[r2SCAN meta-GGA] Zr8Co3Cu in C222, No. 21, biaxial ε∥ = +0.5%, (010) plane: atomic volume = 18.5 Å3/atom
[SevenNet-0 (machine-learned potential)] VMo2 in I4/mmm, No. 139: atomic volume = 15.0 Å3/atom